Calculated properties

- C₄H₁₂Br₄FeN (F4̄3m): SevenNet-l3i5+D3(BJ) (machine-learned potential) formation energy -0.36 eV/atom
- SrTa₂O₆ (P4/mmm), +1% biaxial strain in the (001) plane: HSE06 hybrid DFT strain normal to the (001) plane -0.509 %
- YHfIr₂ (P4/mmm): HSE06 hybrid DFT calculated band gap 0.00 eV
- L12 PtNi₃ (Pm3̄m), +2.4% shear strain between [110] and [001]: DFT-LDA density of states within about 0.2 eV of the Fermi level 1.661 states/eV per atom, mean Fermi velocity 2.511 10⁵ m/s, spin polarisation near the Fermi level -55.36 %, largest spin moment on one atom 0.624 μB, energy relative to the unstrained cell 3.309 meV/atom, shear stress 3.683 GPa
- MnPt₃ (P4/mmm): OFR2 (remark: not the ground state) formation energy -0.25 eV/atom
- Zr₃S₂Se₂Te₂ (P3m1), P3m1 order with 18% unlike pairs: mBEEF density of states within about 0.4 eV of the Fermi level 0.360 states/eV per atom
- ScOs₂ (Fd3̄m): MACE-MPA-0 (machine-learned potential) shear modulus (Hill average) 94.58 GPa, Young's modulus (Hill average) 252.3 GPa, elastic constant C11 372.1 GPa, elastic constant C12 193.2 GPa, elastic constant C44 98.15 GPa, Poisson's ratio (Hill average) 0.334
- KIn3Sb2Te2 (P-4m2): HSE06 hybrid DFT calculated band gap 0.83 eV
- TlYbO₂ (R3̄m): SCAN+rVV10 (remark: 4f levels left out) calculated band gap 1.44 eV
- CdCr2VO6 (R3), R3 order with 38% unlike pairs: DFT (PBEsol) formation energy -1.88 eV/atom
- InGa4AlN6 (P3), -0.5% uniaxial strain along [0001]: GFN1-xTB (tight binding) energy relative to the unstrained cell 0.170 meV/atom, uniaxial stress, positive in tension -0.803 GPa
- COS (R3m): SevenNet-l3i5+D3(BJ) (machine-learned potential) shear modulus (Hill average) 3.67 GPa, Young's modulus (Hill average) 7.87 GPa, elastic constant C11 7.09 GPa, elastic constant C12 0.66 GPa, elastic constant C13 -2.62 GPa, elastic constant C33 26.15 GPa
- GeAl₂S₄ (C2/m): PET-MAD-S 1.6 (machine-learned potential) lowest optical phonon at the zone centre (negative if imaginary) -68.11 cm⁻¹
- Sr₄MgO₅ (I4/m): rigid-ion Morse (force field) lowest optical phonon at the zone centre (negative if imaginary) -199.7 cm⁻¹
- C₁₃H₁₀N₄O₅ (C2): DFT-LDA (remark: doubtful: it includes the strain energy of another functional's geometry) formation energy -0.24 eV/atom
- HfTi₂Pt₄Sb₄ (Ama2): AM05 (remark: doubtful: it includes the strain energy of another functional's geometry) formation energy -0.69 eV/atom
- CdCN₂ (R3̄m), -2.4% biaxial strain in the (0001) plane, other dimensions held: HSE06 hybrid DFT mean distance to the nearest neighbour 1.503 Å, shortest distance from N to its first shell of neighbours 1.222 Å, longest distance from N to its first shell of neighbours 1.222 Å
- Ru₃PtNiAl₅ (P4mm), +4.5% shear strain between [001] and [100]: MACE-MPA-0 (machine-learned potential) energy relative to the unstrained cell 8.477 meV/atom, shear stress 4.479 GPa
- Nb₄Mo₃Ru (Pmmm), +2% biaxial strain in the (001) plane: DFT (PBEsol) density of states within about 0.2 eV of the Fermi level 0.611 states/eV per atom, energy relative to the unstrained cell 13.62 meV/atom, mean in-plane stress, positive in tension 6.581 GPa
- ScTe₂ (Immm), +0.5% uniaxial strain along [010]: SevenNet-l3i5 (machine-learned potential) volume 28.1 Å³/atom
- C5N4 (R3c), +3% biaxial strain in the (11-20) plane: HSE06+BSE median energy of the optical transitions 10.56 eV
- CdBr₂, ultrathin sheet: DFT-LDA hole mass (harmonic mean over directions) 0.710 m_e
- ordered AlAs₀.₇₅Sb₀.₂₅ (R3m), -2% uniaxial strain along [0001]: DFT (PBEsol) volume 24.2 Å³/atom
- TaMoS₂Se₂, ultrathin sheet, +4% uniaxial strain along a shortest lattice vector, other dimensions held: BEEF-vdW density of states within about 0.2 eV of the Fermi level 0.521 states/eV per atom, energy relative to the unstrained cell 16.17 meV/atom, uniaxial stress, positive in tension 3.847 N/m
- Ti₂N₂Se (P6₃/mmc), on the lattice of Hf2N2Se: SCAN density of states within about 0.2 eV of the Fermi level 0.161 states/eV per atom
- NaLaZr₂O₆ (R3): SevenNet-0+D3(BJ) (machine-learned potential) formation energy -3.22 eV/atom
- KScRu₂O₆ (P4/mmm), at 12 GPa: r2SCAN+rVV10 volume 10.8 Å³/atom
- Li4CdN2 (C2/m), +2.4% biaxial strain in the (0001) plane, other dimensions held: DFT-LDA (remark: doubtful) electron effective mass 0.63 m_e
- Cu₄AgAl₅ (P4/mmm): SOGGA11 density of states within about 0.2 eV of the Fermi level 0.341 states/eV per atom
- Ge₆TeSe₃S₂ (P1), -2% biaxial strain in the (001) plane: DFT (PBEsol) longest distance from Ge to its first shell of neighbours 3.156 Å, strain normal to the (001) plane 1.430 %
- HfTaFe₄ (P3̄m1): SCAN+rVV10 density of states within about 0.4 eV of the Fermi level 0.751 states/eV per atom, spin polarisation near the Fermi level 0.66 %, largest spin moment on one atom 2.452 μB
- GeSc2Te4 (I-4): PET-MAD-S 1.6 (machine-learned potential) volume 37.6 Å³/atom